hybrid DFT (HSE06) gives the calcium-silicon pair (CaZr–SiZr) in baddeleyite (ZrO2) (charge -1, spin 1/2, about C1 symmetry, nucleus: O with 1 O at 2.13 Å and 3 Zr at 2.18 to 2.26 Å, with the most spin) (remark: this charge is never the stable one) a principal ¹⁷O hyperfine value (smallest in size) of 30.9 MHz, a principal ¹⁷O hyperfine value (middle in size) of 32.5 MHz, a principal ¹⁷O hyperfine value (largest in size) of -278 MHz and a core-polarization part of the isotropic ¹⁷O hyperfine coupling of 88.8 MHz.
rev-vdW-DF2 gives the band of the symmetric Ru-O stretch of O bonded to Ir and Ru (one mode per cell) at the reacting site after the step RuO4 → RuO3* + O* on clean Ir(111) (supercell cross-section 1.0 nm²) (remark: not checked against measurements; the product may have lower forms) an infrared intensity (per cell, field normal to the surface) of 1.8 km/mol.
r²SCAN on HSE06 geometries gives the scandium-titanium pair (ScHf–TiHf) in ordered Hf0.5Zr0.5O2 (space group Pc, #7) (polar orthorhombic phase, Hf and Zr in alternate (001) planes, charge 0, spin 1/2, about C1 symmetry, nucleus: O with 1 Hf at 2.02 Å, 1 Zr at 2.13 Å and 1 Sc at 2.16 Å, 2.71 Å from the atom with the most spin) (remark: a lower, rearranged state exists; in a test radical the isotropic part was over 25% off the all-electron value) an isotropic ¹⁷O hyperfine coupling a of -9.45 MHz and an axial ¹⁷O hyperfine coupling b (A∥ = a + 2b) of -8.88 MHz.
r²SCAN ΔSCF on HSE06 geometries predicts that a Ga atom (bonded to 1 H at 1.55 Å and 3 N at 1.98 to 1.99 Å; bonded to the added H; 0.7 Å into the Al0.25Ga0.75N from the interface at the metal face (0001) of Al0.25Ga0.75N) at interstitial H (charge -1; 0.9 Å into the amorphous Si3N4 from the interface at the metal face (0001) of Al0.25Ga0.75N) in a stack of Si3N4/Al0.25Ga0.75N system (polar Al0.25Ga0.75N orientations) (remark: atoms' shifts narrowly missed their lab check; one small model of the interface; a bond of the stack has broken) has a core-level Ga 2p binding-energy shift (relative to the same atom without the defect) of -0.69 eV.
LAK on r²SCAN geometries gives an O atom (bonded to 2 Ga and 2 Zn; 2.21 Å from the defect) at an O vacancy with two H 3.4 and 5.8 Å away (charge +2; as one H on metal and a hydroxyl; the missing O was bonded to 2 Ga and 1 Zn; the metals nearest to the vacant site are Ga at 1.7 Å, Ga at 2.0 Å, Zn at 2.2 Å, Ga at 3.3 Å and Zn at 3.4 Å) in Ga-Zn-O in the amorphous phase (Ga:Zn at. ratio 2:1) (remark: such values missed their lab check; a learned potential made the glass; includes a lasting rearrangement of the glass) a quadrupole coupling C_Q of ¹⁷O of 2.54 MHz.
optB88-vdW//rev-vdW-DF2 gives the reaction Rh(EtCp)(cod)* + O* → Rh(cyclo[CH2CH2CHCHCH2CHCHCH])(EtCp)* + OH* on Rh(211) precovered with 7.9 O per nm² (1.78 nm² cell, cod: 1,5-cyclooctadiene) (remark: the same calculation in rev-vdW-DF2 missed its lab check on clean surfaces' barriers; the layer rearranges into a higher form than its reference, and a lower one may exist) an activation barrier from the separately adsorbed reactants of 1.33 eV.
r²SCAN with semicore states gives an O atom (bonded to 1 Ga and 3 Zn at 1.83 to 2.06 Å) in amorphous In-Ga-Zn oxide (In:Ga:Zn = 1:3:6) (defect-free, quenched sample 7) (remark: such values missed their lab check; a learned potential made the glass) a quadrupole coupling C_Q of ¹⁷O of 2.82 MHz.
r²SCAN on r²SCAN+rVV10 geometries predicts that an O atom (bonded to H and O, and to Hf of the surface; donating an H bond to F) of intact adsorbed H2O2 on fluorinated monoclinic HfO2(-111) with a surface F density of 18.3 × 10¹⁴ cm⁻² (0.76 nm⁻² coverage) (remark: the surface is metastable, as it has a lower form; a bond of the surface opens) has a Bader charge of O (ground state) of -0.70 e.
DD-RSH-CAM predicts that gold incorporated on the aluminum sublattice (AuAl) in monoclinic ordered Sc0.125Al0.875N (space group Cm, #8) (atomically ordered alloy, substitution at the 2a Wyckoff site, 4 neighbouring N atoms, average site–N distance 1.91 Å) (remark: spin-orbit coupling matters here, and is left out; less sure for a partly filled d or f shell; the carriers may be the host's own; a charge may not be stable) has a transition level above valence band (+4/+1) of 0.86 eV and a transition level below conduction band (+4/+1) of 5.14 eV.
rev-vdW-DF2 gives the reaction 4 Ru(Me-amd)2(CO)2(g) + 3 SiCl4(g) + 10 H2(g) → Ru4Si3(s) + 8 CH3NCCH2(g) + 4 C2H4(g) + 8 CO(g) + 12 HCl(g) + 8 NH3(g) (Me-amd: N,N'-dimethylacetamidinate) (remark: this method missed its lab check, putting depositions too far uphill) an electronic reaction energy of 25.03 eV, a reaction free energy with each gas at 1 bar (200 °C) of 6.34 eV, a reaction free energy with each gas at 1 bar (300 °C) of 2.66 eV and a reaction free energy with each gas at 1 bar (400 °C) of -0.98 eV.
DD-PBE0 on HSE06 geometries gives the tin-tellurium pair (SnSi–TeSi) in diamond cubic Si (charge +1, spin 1/2, about C3v symmetry, nucleus: Si with 4 Si at 2.35 to 2.36 Å, 3.62 Å from the atom with the most spin, mean of 6 alike) (remark: probably depends on the cell's size) a net spin on the atom (in its Voronoi cell) of 0.010 electrons.
HSE06-D3(BJ)//r²SCAN+rVV10 with a CCSD(T) cluster correction gives the etch step (*Ge)SiH(OH)2 + HF(g) → *GeH + SiHF(OH)2(g) (HF breaking the last Si-Ge back bond) on Ge(111), with one H on each top Ge atom (1.25 nm² cell) (remark: r2SCAN+rVV10 missed its lab check on barriers) an activation barrier (from the adsorbed state) of 1.75 eV, a transition-state energy (relative to the separated reactants) of 1.35 eV and a reverse barrier (from the adsorbed products) of 2.75 eV.
DD-PBE0 on HSE06 geometries predicts that the magnesium-hydrogen pair (Mg_B–H_i) in cubic B1 N1 (space group F-43m, #216) (charge state +1, total spin 1/2, point group approx. Cs) (remark: probably depends on the cell's size) has a net spin on all the B atoms of -0.01 electrons, a net spin on all the H atoms of 0.00 electrons, a net spin on all the Mg atoms of 0.02 electrons and a net spin on all the N atoms of 0.99 electrons.
DFT (r2SCAN) predicts that Ge on Si's site in Ti5Si3 (space group P63/mcm) (remark: not checked against measurements) has a solution energy (against bulk Ge and bulk Si) of 0.15 eV.
DFT-PBEsol gives the band of the antisymmetric W-C stretch of C bonded to O and W (one mode per cell) at the reacting site before the step W(CO)5* → W(CO)4* + CO* (earlier: W(CO)6 dissociates at its bond to CO) on clean Ru(0001) (supercell cross-section 1.0 nm²) (remark: not checked against measurements) an infrared intensity (per cell, field normal to the surface) of 0.4 km/mol.
DFT (r2SCAN) gives an O atom (bonded to 1 In and 2 Ga; to 2 In and 1 Ga without the defect; 3.00 Å from the defect) at an O vacancy holding two H (charge 0; as two H on metals; the missing O was bonded to 1 In, 2 Ga and 1 Zn; nearest metals Ga at 2.0 Å, Ga at 2.2 Å, In at 2.3 Å, Zn at 2.8 Å and Ga at 3.4 Å) in amorphous indium gallium zinc oxide with an atomic ratio of In:Ga:Zn = 2:3:1 (remark: not checked against measurements; a learned potential made the glass; with the core hole its sign may differ) an initial-state O 1s binding-energy shift (relative to its element's mean in the defect-free film) of -0.08 eV and an initial-state O 1s binding-energy shift (relative to the same atom without the defect) of 0.42 eV.